First-principles data

Compound; Symmetry; Case; Method; Result
ordered SrMo₂Si₁.₅Ge₀.₅C; I4mm; -; DFT-r2SCAN; "D_calc 6.127 g/cm3; average nearest-neighbour interatomic distance 2.367 angstrom; unit-cell edge length a 5.961 angstrom; length of lattice vector c 11.29 angstrom; average distance from Si to its 5 nearest neighbors 2.588 angstrom; average distance from Ge to its 5 nearest neighbors 2.644 angstrom"
NiCuAl; Imm2; -; r²SCAN+rVV10; E_f -0.34 eV/atom
Ba₂MgAgAu₄Zn₄; C2/m; -; DFT-r2SCAN; "D_calc 9.040 g/cm3; average nearest-neighbour interatomic distance 2.797 angstrom; unit-cell edge length a 17.00 angstrom; unit-cell edge length b 4.505 angstrom; length of lattice vector c 7.875 angstrom; conventional unit cell angle β 117.5 degrees"
ordered Mg₀.₂₅Zn₀.₇₅Se₀.₅Te₀.₅; P3m1; at 8 GPa; r²SCAN0; calculated smallest valence-to-conduction band gap at the same k-point 2.990 eV